RPBE//rev-vdW-DF2 gives pentane-2,4-dionate on the Mo(321) surface (1.11 nm² cell, acac: acetylacetonate) (remark: not checked against measurements; a forced packing, past saturation) a coverage-dependent average formation energy per adsorbate, θ = 4.5 nm⁻², relative to CH4, H2O and H2 in the gas phase of 6.08 eV.

RPBE//rev-vdW-DF2 gives an adlayer of SiH on Si-terminated hexagonal MoSi2(10-11) (1.07 nm² cell) (remark: not checked against measurements) an adlayer formation energy per adsorbate at 0.9/nm², with gaseous SiH4 and H2 as reference states of -0.58 eV, an adlayer formation energy per adsorbate at 3.7/nm², with gaseous SiH4 and H2 as reference states of -0.47 eV, an adlayer formation energy per adsorbate at 5.6/nm², with gaseous SiH4 and H2 as reference states of -0.32 eV, an adlayer formation energy per adsorbate at 7.5/nm², with gaseous SiH4 and H2 as reference states of -0.19 eV, an adlayer formation energy per adsorbate at 9.4/nm², with gaseous SiH4 and H2 as reference states of -0.08 eV and an adlayer formation energy per adsorbate at 11.2/nm², with gaseous SiH4 and H2 as reference states of 0.01 eV.

RPBE//rev-vdW-DF2 predicts that BH adlayer on the Ru(10-11) surface (slab cell with a surface area of 0.93 nm²) has an adlayer formation energy per adsorbate at 1.1/nm², with gaseous BH3 and H2 as reference states of -2.09 eV, an adlayer formation energy per adsorbate at 4.3/nm², with gaseous BH3 and H2 as reference states of -1.98 eV, an adlayer formation energy per adsorbate at 7.6/nm², with gaseous BH3 and H2 as reference states of -1.84 eV, an adlayer formation energy per adsorbate at 9.7/nm², with gaseous BH3 and H2 as reference states of -1.76 eV, an adlayer formation energy per adsorbate at 11.9/nm², with gaseous BH3 and H2 as reference states of -1.70 eV and an adlayer formation energy per adsorbate at 15.1/nm², with gaseous BH3 and H2 as reference states of -1.63 eV.

RPBE//rev-vdW-DF2 predicts that H adatom overlayer on Ni(111) (slab cell with a surface area of 0.85 nm²) (remark: not checked against measurements) has an average formation energy per adsorbate at a coverage of 16.5 nm⁻², relative to gas-phase H2 of -0.37 eV, an average formation energy per adsorbate at a coverage of 18.9 nm⁻², relative to gas-phase H2 of -0.36 eV and an average formation energy per adsorbate at a coverage of 23.6 nm⁻², relative to gas-phase H2 of -0.23 eV.

optB88-vdW//rev-vdW-DF2 predicts that an adlayer of CH3C on Ni-terminated δ-Ni2Si(100) (axes b < a < c) (1.05 nm² cell) (remark: not checked against measurements; the surface itself rearranges; lies above a mixture of thinner and denser layers in rev-vdW-DF2) has an adlayer formation energy per adsorbate at 5.7/nm², with gaseous CH4 and H2 as reference states of 2.42 eV.

r2SCAN+rVV10//rev-vdW-DF2 predicts that an adlayer of CH3O on Rh(211) (1.07 nm² cell) (remark: the surface itself rearranges; at best metastable in rev-vdW-DF2; the slab's lower magnetic state isn't used) has a coverage-dependent average formation energy per adsorbate, θ = 13.1 nm⁻², relative to CH4, H2O and H2 in the gas phase of 1.61 eV.

RPBE//rev-vdW-DF2 gives atomic I adlayer on Al-terminated NiAl(100) (slab cell with a surface area of 1.0 nm²) (remark: not checked against measurements) an average formation energy per adsorbate at a coverage of 7.0 nm⁻², relative to gas-phase I2 of -1.51 eV, an average formation energy per adsorbate at a coverage of 8.0 nm⁻², relative to gas-phase I2 of -1.21 eV and an average formation energy per adsorbate at a coverage of 9.0 nm⁻², relative to gas-phase I2 of -0.94 eV.

RPBE//rev-vdW-DF2 gives H adlayer on the mixed Al/Rh-terminated RhAl(110) surface (slab cell with a surface area of 1.01 nm²) (remark: not checked against measurements) an average formation energy per adsorbate at a coverage of 1.0 nm⁻², relative to gas-phase H2 of -0.37 eV, an average formation energy per adsorbate at a coverage of 4.0 nm⁻², relative to gas-phase H2 of -0.32 eV, an average formation energy per adsorbate at a coverage of 5.9 nm⁻², relative to gas-phase H2 of -0.32 eV, an average formation energy per adsorbate at a coverage of 7.9 nm⁻², relative to gas-phase H2 of -0.30 eV, an average formation energy per adsorbate at a coverage of 11.9 nm⁻², relative to gas-phase H2 of -0.19 eV and an average formation energy per adsorbate at a coverage of 13.8 nm⁻², relative to gas-phase H2 of -0.16 eV.

RPBE//rev-vdW-DF2 predicts that an adlayer of NH2 on Si/Ti-terminated C54-TiSi2(131) (axes a < b < c) (1.11 nm² cell) (remark: not checked against measurements; lies above a mixture of thinner and denser layers in rev-vdW-DF2) has an adlayer formation energy per adsorbate at 12.7/nm², with gaseous NH3 and H2 as reference states of 0.22 eV.

RPBE//rev-vdW-DF2 gives the Si-terminated (210) surface of HfSi (indexed with b < c < a) with a layer of adsorbed Cl atoms (slab cell with a surface area of 1.07 nm²) (remark: not checked against measurements; at best metastable in rev-vdW-DF2) an average formation energy per adsorbate at a coverage of 11.2 nm⁻², relative to gas-phase Cl2 of -1.27 eV and an average formation energy per adsorbate at a coverage of 12.2 nm⁻², relative to gas-phase Cl2 of -1.11 eV.

RPBE//rev-vdW-DF2 predicts that N adatom overlayer on Cu(111) (slab cell with a surface area of 0.9 nm²) (remark: the surface itself rearranges) has an average formation energy per adsorbate at a coverage of 4.4 nm⁻², relative to gas-phase N2 of 1.52 eV and an average formation energy per adsorbate at a coverage of 6.7 nm⁻², relative to gas-phase N2 of 1.46 eV.

rev-vdW-DF2 gives an adlayer of atomic B on Ir(211) (1.09 nm² cell) (remark: the surface itself rearranges) an adlayer formation energy per adsorbate at 11.0/nm², with gaseous BH3 and H2 as reference states of -1.51 eV and an adlayer formation energy per adsorbate at 20.1/nm², with gaseous BH3 and H2 as reference states of -1.34 eV.

optB88-vdW//rev-vdW-DF2 predicts that CH3C adlayer on Al-terminated Al3Ta(110) (slab cell with a surface area of 1.4 nm²) (remark: not checked against measurements) has an adlayer formation energy per adsorbate at 0.7/nm², with gaseous CH4 and H2 as reference states of 1.98 eV, an adlayer formation energy per adsorbate at 2.9/nm², with gaseous CH4 and H2 as reference states of 1.98 eV, an adlayer formation energy per adsorbate at 4.3/nm², with gaseous CH4 and H2 as reference states of 2.00 eV and an adlayer formation energy per adsorbate at 5.7/nm², with gaseous CH4 and H2 as reference states of 2.16 eV.

rev-vdW-DF2 predicts that CHC/θ-CuAl2(001), Al-terminated surface (slab cell with a surface area of 1.46 nm²) (remark: not checked against measurements; the surface itself rearranges; lies above a mixture of thinner and denser layers in rev-vdW-DF2; may be far too high, as forms that rebuild the surface were set aside; the thin slab's top layer has slid) has an adlayer formation energy per adsorbate at 6.8/nm², with gaseous CH4 and H2 as reference states of 3.47 eV.

r2SCAN+rVV10//rev-vdW-DF2 gives SiF adlayer on the W(110) surface (slab cell with a surface area of 1.14 nm²) (remark: a forced packing, past saturation) a coverage-dependent average formation energy per adsorbate, θ = 14.1 nm⁻², relative to HF, SiH4 and H2 in the gas phase of -2.17 eV.

RPBE//rev-vdW-DF2 gives OH-covered Ni/Si-terminated NiSi(111) (slab cell with a surface area of 1.16 nm²) (remark: not checked against measurements; the surface itself rearranges; may be far too high, as forms that rebuild the surface were set aside) an adlayer formation energy per adsorbate at 13.8/nm², with gaseous H2O and H2 as reference states of -0.45 eV and an adlayer formation energy per adsorbate at 14.7/nm², with gaseous H2O and H2 as reference states of -0.40 eV.

optB88-vdW//rev-vdW-DF2 gives SiF adlayer on Si-terminated CoSi2(111) (slab cell with a surface area of 1.12 nm²) (remark: not checked against measurements) a coverage-dependent average formation energy per adsorbate, θ = 0.9 nm⁻², relative to HF, SiH4 and H2 in the gas phase of -1.57 eV, a coverage-dependent average formation energy per adsorbate, θ = 3.6 nm⁻², relative to HF, SiH4 and H2 in the gas phase of -1.70 eV, a coverage-dependent average formation energy per adsorbate, θ = 5.4 nm⁻², relative to HF, SiH4 and H2 in the gas phase of -1.68 eV, a coverage-dependent average formation energy per adsorbate, θ = 8.1 nm⁻², relative to HF, SiH4 and H2 in the gas phase of -1.63 eV, a coverage-dependent average formation energy per adsorbate, θ = 9.0 nm⁻², relative to HF, SiH4 and H2 in the gas phase of -1.55 eV and a coverage-dependent average formation energy per adsorbate, θ = 9.9 nm⁻², relative to HF, SiH4 and H2 in the gas phase of -1.48 eV.

RPBE//rev-vdW-DF2 gives an adlayer of atomic P on Al/Co-terminated CoAl(110) (0.91 nm² cell) (remark: not checked against measurements; may include the slab's own magnetism) an adlayer formation energy per adsorbate at 5.5/nm², with gaseous PH3 and H2 as reference states of -1.07 eV.

r2SCAN+rVV10//rev-vdW-DF2 gives an adlayer of atomic Si on Si-terminated IrSi(011) (axes b < a < c) (slab cell with a surface area of 1.57 nm²) (remark: not checked against measurements) an adlayer formation energy per adsorbate at 0.6/nm², with gaseous SiH4 and H2 as reference states of -0.68 eV, an adlayer formation energy per adsorbate at 2.5/nm², with gaseous SiH4 and H2 as reference states of -0.61 eV, an adlayer formation energy per adsorbate at 7.6/nm², with gaseous SiH4 and H2 as reference states of -0.52 eV, an adlayer formation energy per adsorbate at 10.2/nm², with gaseous SiH4 and H2 as reference states of -0.43 eV, an adlayer formation energy per adsorbate at 12.7/nm², with gaseous SiH4 and H2 as reference states of -0.37 eV and an adlayer formation energy per adsorbate at 16.5/nm², with gaseous SiH4 and H2 as reference states of -0.28 eV.